Within r²SCAN, ZnAuRh (P6_3/mmc, hexagonal) is found to have an elastic shear modulus of 37.7 GPa, a modulus of elasticity of 105 GPa, a ν of 0.40, a volumetric mass density of 13.6 g/cc, a B of 173 GPa and an A^U of 1.2. Within r²SCAN, double perovskite BiLuSr2O6 is found to have an elastic shear modulus of 73.1 GPa, a modulus of elasticity of 186 GPa, a ν of 0.27, a volumetric mass density of 7.50 g/cc, a B of 135 GPa and an A^U of 0.08. Within r2SCAN+rVV10, C12H10Cl2N2S2 (Cc, monoclinic) is found to have an elastic shear modulus of 6.0 GPa, a modulus of elasticity of 15.7 GPa, a ν of 0.31, a volumetric mass density of 1.66 g/cc, a B of 12.5 GPa and an A^U of 2.0. Within r²SCAN, Ru2MnAl (P4/mmm) is found to have an elastic shear modulus of 131 GPa, a modulus of elasticity of 327 GPa, a ν of 0.25, a volumetric mass density of 8.90 g/cc, a B of 216 GPa and an A^U of 0.27.